Calculated properties

r2SCAN gives monoclinic P21/c ZrO₂ with 6.25% cation-site Al doping and 1.56% of O sites vacant for charge compensation (Zr₃₀Al₂O₆₃ SQS supercell, one configuration, matched to the polar phase's (111) plane at +2% biaxial strain, own lowest-energy orientation) (remark: not checked against measurements) a mean static dielectric constant at fixed strain of 22.4, a static relative permittivity perpendicular to the film plane, strain held fixed, long axis inclined about 55° and twofold axis about 55° to the normal, the normal within the obtuse monoclinic angle of 20.9, a mean high-frequency relative permittivity of 4.88, a lowest principal clamped static permittivity ε^S of 18.4, an ε_2^S (static, ε_1^S ≤ ε_2^S ≤ ε_3^S, principal values) of 22.1 and a highest principal static relative permittivity at constant strain of 26.8.